Simulation summary

An O atom (bonded to 2 In, 1 Ga and 1 Zn; 3.41 Å from the defect) at an O vacancy holding one H (charge +1; as H on metal; the missing O was bonded to 1 In and 2 Ga; nearest metals In at 2.0 Å, Ga at 2.7 Å, Ga at 2.9 Å, Zn at 3.2 Å and Zn at 3.3 Å) in amorphous InGaZnO4 with a low mass density of 4.75 g cm⁻³ was studied in HSE06 on r2SCAN geometries (remark: such values missed their lab check; a learned potential made the glass; includes a lasting rearrangement of the glass; the sign means little, as η is near 1), where its C_Q (e²qQ/h) of ¹⁷O equals 3.36 MHz.